Compound & Symmetry & Theory & Remark & Heat of formation [eV atom⁻¹] \\
\hline
Mn₂FeZnC & #123 & RPA@PBEsol & doubtful: it includes the strain energy of another functional's geometry & -0.02 \\